Calculated properties

* amorphous InGaZnO4 of low density (4.75 g/cm³), In atom (bonded to 4 O; to 5 O without the defect; 2.51 Å from the defect) at an O vacancy holding one H (charge +1; as H on metal; the missing O was bonded to 2 In and 1 Zn; nearest metals In at 2.1 Å, Zn at 2.5 Å, In at 2.6 Å, Zn at 2.9 Å and Zn at 3.7 Å): LAK on r2SCAN geometries (remark: such values missed their lab check, which had only other elements; a learned potential made the glass) quadrupole coupling constant C_Q of ¹¹⁵In -326 MHz
* gaseous HfF(NH2), name: amidofluorohafnium: ωB97X-D3(BJ) d(Hf–F) 1.901 Å, d(Hf–N) 1.994 Å, F–Hf–N angle 128 degrees
* GaN(0001) with every outermost Ga singly capped (OH:H2O = 3:1), after adsorptive uptake of 1.9 HCl nm⁻², in-plane supercell area: 1.05 nm2: r2SCAN+rVV10 (remark: a rebuilt layer, which a real surface needn't reach; the polar slab has an unscreened field; the starting surface has a lower form) mean QTAIM (Bader) atomic charge of added Cl bonded to 1 Ga -0.62 e, mean Cl-Ga bond distance for added Cl coordinated to 1 Ga 2.175 Å
* a single Mo adatom on Ru(0001) under 3% of biaxial compression: transition-state theory on PBEsol with r2SCAN+rVV10's prefactor (remark: not checked against measurements) surface-diffusion hop rate per path, lowest-barrier direction, 25 °C 1200 s⁻¹, surface-diffusion hop rate per path, lowest-barrier direction, 100 °C 93000 s⁻¹, surface-diffusion hop rate per path, lowest-barrier direction, 250 °C 1.3e+07 s⁻¹, surface-diffusion hop rate per path, lowest-barrier direction, 400 °C 2.1e+08 s⁻¹
* HfO2/nitrided SiO2/Si(001), Si atom (bonded to 1 O at 1.71 Å and 2 Si at 2.45 Å; 0.0 Å from the defect's centre; at the Si/SiO2 interface at the channel's lower face) at a Si dangling bond (backed by two Si and one O) (charge -1; at the Si/SiO2 interface at the channel's lower face) in a stack: HSE06 ΔSCF (remark: atoms' shifts narrowly missed their lab check; one small model of the interface; the frozen core made Si's shifts 12% too large in test molecules) Si 2p CLS vs. the average BE inside defect-free Si -0.41 eV
* m-phase Hf0.5Zr0.5O2 (P21/c) with a silicon content of 18.8% of all cations, fully relaxed, single Hf13Zr13Si6O64 SQS: r2SCAN (remark: the monoclinic phase is strongly distorted) tr(ε^S)/3 (static, relative) 18.5, lowest eigenvalue of the clamped static dielectric tensor 16.3, intermediate principal component of the static permittivity tensor (clamped) 18.6, largest principal static ε_r at constant strain 20.7
* Ti5Si3 [P63/mcm], Pt on Si's site, rich limits set by the pure elements or spontaneous vacancies, ignoring other compounds: r2SCAN (remark: not checked against measurements; a lower electronic state may exist) dissolution energy of Pt from bulk Pt (Ti-rich) -1.73 eV, dissolution energy of Pt from bulk Pt (Si-rich) 0.45 eV
* perovskite-phase SrTiO3 with Y occupying 1 of the Sr sites and Al occupying 1 of the Ti sites in 8 formula units, one SQS realization, zero-stress geometry, s.g. P1, a ≤ b ≤ c in pseudocubic notation: r2SCAN+rVV10 (remark: not checked against measurements; the cell is polar, so this may be a frozen ferroelectric's response; omits the quantum motion that keeps real SrTiO3 non-polar; includes local shifts around the defects) ionic polarization calculated from formal charges 10.5 μC cm⁻²
* diamond cubic Si [Fd-3m], B migration by the interstitial mechanism, path: the lowest for long-range travel, charge -1: PBEsol (remark: the same calculation in r2SCAN missed its lab check) activation volume for migration (positive when the barrier increases with pressure) 7.2 Å³, strain derivative of the migration barrier for biaxial strain in the (001) plane (tensile positive), minimum over orientations -219 meV/%, biaxial strain sensitivity of the activation energy for migration, (001) plane, tension positive, signed maximum over orientations 79 meV/%, min. dE_m/dε over orientations (uniaxial stress ∥ [110], tensile ε > 0) -105 meV/%, (∂E_m/∂ε)_max over orientations, uniaxial stress along [110], tension positive 60 meV/%
* bare m-HfO2(-111) surface, ordered monolayer of the sulfonic acid C10H5F17O3S (R-SO3H → RSO3* + H*, R = 1H,1H,2H,2H-perfluorodecyl, H* on a surface anion), molecular coverage 2.29 nm⁻², 1 per periodic cell: rev-vdW-DF2 (remark: this kind of calculation missed its lab check) monolayer thickness d between the uppermost atoms of the uncoated substrate and of the molecules, neglecting H 10.7 Å
* 4H-SiC [P6_3mc, hexagonal], platinum in an interstitial position (Pt_{i}), spin magnetic moments of 0 and 1 μB in charge states +2 and +1, respectively: HISS (remark: such values missed their lab check) vertical luminescence energy for conduction-band electron capture, initial defect charge +2 2.26 eV, E_abs for electron photoemission to the conduction band from q = +1 (vertical) 3.48 eV, vertical photoluminescence energy for hole capture at charge +1 0.20 eV, vertical hole photoionization energy of the defect in charge state +2 1.42 eV
* CH3N(CH2)CHCHN(CH2)CH3* on the Ni-terminated δ-Ni2Si(100) surface (axes b < a < c): optB88-vdW//rev-vdW-DF2 (remark: the same calculation in rev-vdW-DF2 missed its lab check) formation energy relative to CH4(g), NH3(g) and H2(g) 5.06 eV
* h-BN [P63/mmc], C on B's site next to interstitial H, at the measured lattice, charge 0, C3v symmetry, local vibrational mode: the only one, mainly a stretch of C-H: r2SCAN deuterium isotopic shift Δν in the harmonic approximation (D substituted for the defect H) -825.0 cm^-1, harmonic frequency ratio r = ω(H)/ω(D) for deuterium substitution of the defect's hydrogen 1.362, change in harmonic wavenumber when the defect's carbon-12 atom is replaced by carbon-13 -8.6 cm^-1
* polar o-phase (Pca21) Hf0.5Zr0.5O2 (011) film with 12 layers of metal ions and vacuum on both sides, P_s along c, interleaved Hf and Zr atomic layers, each surface carrying 3 H2O and the positive one donating 1 H⁺ to the negative one, counts per 37 Å² cell: PBEsol on r2SCAN+rVV10 geometries (remark: not checked against measurements; some molecules are loosely bound and turn easily; sensitive to the arrangement of H) vacuum level difference between the polar faces (positive minus negative) -0.05 eV
* unsaturated bond on a Si atom bonded to three N atoms, close to the interface of Si3N4 on the polar faces of Al0.25Ga0.75N, 1.0 Å into the amorphous Si3N4 from interface 2, the N face, (000-1), of Al0.25Ga0.75N against Si3N4, total charge 0, reaction: among the atoms of Si• + HCl, a step that breaks N-Si and Si-H and forms N-H and Si-Cl: LC-ωPBE (remark: one path at one site in one model; the dangling bond's spin starts on another atom; not checked against measurements) energy of the initial state with respect to the neutral dangling bond plus free HCl 0.21 eV, reaction energy for infinitely separated reactants and products 0.58 eV
* N dangling bond bonded to three Ga, close to the interface of SiO2 on polar GaN faces, 0.9 Å into the GaN from interface 2, the N face, (000-1), of GaN against SiO2, total charge 0, reaction: N• + H2 → N-H + H: HSE06 (remark: one path at one site in one model; a higher saddle may be missing; not checked against measurements) energy barrier from the initial state to the transition state 1.09 eV, activation energy for the reverse reaction, E_a,r 1.55 eV
* Ce-alloyed polar Pca2₁ ZrO2 with Ce on 12.5% of cation sites, (001) film, biaxial strain ε = -2%, one quasi-random cation arrangement in a Zr28Ce4O64 cell: r2SCAN+rVV10 calculated density 6.322 g/cc, effective polar phonon frequency ω_eff 301 cm^-1
* gaseous Co(PF3)2, name: bis(trifluorophosphine)cobalt: ωB97M-V//ωB97X-D3(BJ) (remark: not checked against measurements; the double hybrid and the other functionals disagree; spin-contaminated) vertical first electron affinity 0.69 eV
* cubic Cu [Fm-3m, cubic], free-standing 1.86 nm thick (111) film, slab of 9 atomic layers, ordered F adlayer (9 atoms/nm²) on the top surface: RPBE on rescaled r2SCAN geometries (remark: this method missed its lab check on elements' work functions) (Φ_top + Φ_bottom)/2 5.53 eV
* tetragonal Os-Al compound Os2Al3 [I4/mmm, tetragonal], aluminum monovacancy (V_{Al}): RPBE (remark: the same calculation in r2SCAN missed its lab check on diffusion in compounds; uses lower magnetic states in which it wasn't relaxed) effective formation energy at 300 °C and exact stoichiometry 2.18 eV
* monoclinic gallium oxide (Ga2O3) [C2/m, monoclinic], β-gallia structure, lattice parameters b < c < a, monoclinic angle 104°, uniaxially strained normal to the (001) plane, laterally clamped: r2SCAN (remark: past the first instability in r2SCAN) minimum eigenvalue of the acoustic tensor at 10.5% tensile strain -31.4 GPa
* second intermediate in the aqueous cleavage of the Si-O bond of Si(OSiH3)2(OH)-OSiH3 (a cluster model of SiO2) by HF2⁻ with NH4⁺, 3 further explicit waters, etchant at 1 mol/L, its parts already together, associative path; at this point: adduct: B3LYP-D4/C-PCM r(Si–O_leaving) 1.917 Å, Si-F bond length (entering group) 1.715 Å, ∠(new ligand–central atom–leaving group) 177 degrees
* gas-phase reaction SiCl(NH2)3 → Si(NH2)3 + Cl: a collision-limit estimate on ωB97M-V//PBE0-D3(BJ) (remark: not checked against measurements) common logarithm of an upper bound on the high-pressure-limit rate constant in s⁻¹ at 200 °C -38.7, common logarithm of an upper bound on the high-pressure-limit rate constant in s⁻¹ at 300 °C -29.0, common logarithm of an upper bound on the high-pressure-limit rate constant in s⁻¹ at 400 °C -22.1
* wurtzite AlN with Sr on 8.33% of the cation sites and Hf on 8.33% of the cation sites, stress-free, one quasi-random Al40Sr4Hf4N48 cell: LDA (remark: the same calculation in r2SCAN+rVV10 missed its lab check) electronic dielectric constant in the basal plane 5.07, ion-clamped dielectric constant parallel to c 5.30
* anatase TiO2 [I41/amd], Al on Ti's site next to a vacancy of O, charge +2, spin 1/2, about C1 symmetry, nucleus: O with 3 Ti at 1.93 to 2.00 Å, 2.71 Å from the atom with the most spin: HSE06 (remark: the defect's images may have set the spin's place) p contribution to the site's PAW-sphere spin magnetisation 0.032 electrons
* Ge(100)-(2×1):Cl with one Cl on each dimer atom, etch step (*Ge)2(*GeCl)GeCl + Cl(g) → (*Ge)2GeCl2 + *GeCl• (Cl• breaking the Ge-Ge dimer bond), in-plane supercell area: 1.28 nm2: HSE06-D3(BJ)//r2SCAN+rVV10 with a ωB97M-V cluster correction (remark: not checked against measurements; without the halogen atom's spin-orbit coupling) reaction energy from the separated reactants to the product -1.71 eV
* O solute at the bcc Mo Σ17(530)[001] STGB, interstitial dopant, areal concentration 3.46×10¹⁸ m⁻²: PBEsol + Landauer transport (remark: the same calculation in r2SCAN missed its lab check on pure metals' clean boundaries; the solute changed the boundary's structure; may not be converged) RA_doped − RA_clean 0.22 fΩ m², Sharvin-corrected specific resistance 1.03 fΩ m², 1 − T̄ (T̄ = mean electron transmission probability) 56.0 %, areal Landauer conductance 0.5434 ×10¹⁵ S/m²
* Si3N4 [P63/m], cleavage through a sheet of interstitial H in the (10-10) plane, β-Si3N4-type structure, 9.06 H per nm² or 2 per primitive cell of the plane, neutral cell, cut between atomic planes 1.24 Å apart, with Si outermost on both sides: PBEsol on rescaled r2SCAN geometries (remark: not checked against measurements; may be of another magnetic state) W_sep(with H) − W_sep(pure) per H atom for rigid cleavage -2.45 eV, rigid-block cohesive strength estimated at the separation of maximum traction in r2SCAN 26.9 GPa, relative change in maximum cleavage stress with respect to the pristine crystal, estimated at the separation where the r²SCAN traction peaks -50.1 %
* polar orthorhombic (Pca21) ZrO2 with Sc on 12.5% of the cation sites and Ta on 12.5% of the cation sites, stress-free, one quasi-random Zr24Sc4Ta4O64 cell, uniform polarization reversal with oxygen crossing the cation planes, through Pbcm: PBEsol (remark: the same calculation in r2SCAN+rVV10 missed its lab check; real films switch at far lower fields) E_c (intrinsic, max. path slope, forward) 16.2 MV/cm, intrinsic coercive field from max. dE/dP along the path, backward switching 15.1 MV/cm
* oxygen vacancy (V_O) close to the interface between amorphous Al2O3 and amorphous SiO2, d_int = 0.6 Å (in a-Al2O3, from interface #1): r2SCAN (remark: one site in one model; shallow levels aren't counted; a lower structure may be missing) most stable defect charge state with the Fermi energy at the amorphous Al2O3 valence-band edge 2 e, most stable charge state when E_F lies at the CBM of a-Al2O3 0.00 e
* the gas-phase dissociation PH2Et → PH2 + C2H5: ωB97M-V//ωB97X-D3(BJ) (remark: not checked against measurements) BDE at 0 K 2.97 eV
* β-Mo2N(001) surface reaction MoI2(ad) + H(ad) → MoI(ad) + HI(ad) (Mo/N termination): rev-vdW-DF2 (remark: this method missed its lab check; the program warned about an electronic state; probably too high; only an estimate, as no saddle converged) activation energy relative to the separately adsorbed reactants 2.21 eV